TM gives RuIr3Si2 (Pmc21) a N(E) within ~0.4 eV of E_F of 0.518 states/eV per atom.

GGA-PBEsol gives intermetallic Ni2PdSn4 (P1) a N(E) within ~0.4 eV of E_F of 0.424 states/eV per atom and a Ni3Sn4–Pd3Sn4 mixing energy (C2/m endmembers as reference) of 12.80 meV atom⁻¹.

r²SCAN+rVV10 predicts that intermetallic Sc2Ni3Zn (P6_3/mmc) has a N(E) within ~0.4 eV of E_F of 0.600 states/eV per atom.

GGA-PBEsol gives Au substituting for Ir in CrIr3 (Pm-3m) (1 in 24) a N(E) within ~0.4 eV of E_F of 0.764 states/eV per atom, a spin polarisation in the vicinity of the Fermi level of 37.82 % and a highest spin moment of any atom of 1.831 μ_B.

r²SCAN gives a substitutional tantalum impurity at the hafnium site in intermetallic HfMn (Fd-3m) (sublattice concentration 1/12) (remark: doubtful: the cells may be in different spin or electronic states, so their differences needn't come from the stated change) a N(E) within ~0.4 eV of E_F of 0.884 states/eV per atom and a total spin magnetic moment of the cell of 5.193 μ_B.

DFT-LDA predicts that neutral nickel on the cobalt site (next to 5 Co, 3 Ge, 3 Ni and 2 Si) in Co3NiSiGe (Pmn2_1) (simulation box of 24 atoms) has a N(E) within ~0.4 eV of E_F of 0.975 states/eV per atom, a spin polarisation in the vicinity of the Fermi level of -9.19 %, a total spin magnetic moment of the cell of 2.46 μ_B and a highest spin moment of any atom of 0.295 μ_B.

DFT-LDA gives a substitutional gallium impurity at the silicon site in NbSiSe (P4/nmm) (sublattice concentration 1/8) a N(E) within ~0.4 eV of E_F of 0.445 states/eV per atom.

HSE gives neutral interstitial hydrogen in intermetallic BaLa2Pt (R-3m) (simulation box of 28 atoms) a N(E) within ~0.4 eV of E_F of 1.125 states/eV per atom.

WC gives intermetallic Co7ReFe8 (Fd-3m) (well-separated dopants) a N(E) within ~0.4 eV of E_F of 1.055 states/eV per atom, a spin polarisation in the vicinity of the Fermi level of -40.57 %, a total spin magnetic moment of the cell of 66.34 μ_B and a highest spin moment of any atom of 2.814 μ_B.

MS-B86bl predicts that intermetallic ScCoPdAl (F-43m) has a N(E) within ~0.4 eV of E_F of 0.318 states/eV per atom, a spin polarisation in the vicinity of the Fermi level of 48.65 % and a highest spin moment of any atom of 1.308 μ_B.

r²SCAN+SOC predicts that intermetallic Pd5AuCu2 (I4/mmm) has a N(E) within ~0.4 eV of E_F of 0.840 states/eV per atom.

GGA-PBEsol gives a neutral vacancy on the vanadium sublattice in intermetallic VFe4Al3 (P4/mmm) (simulation box of 32 atoms) a N(E) within ~0.4 eV of E_F of 1.077 states/eV per atom, a spin polarisation in the vicinity of the Fermi level of -52.42 % and a highest spin moment of any atom of 0.721 μ_B.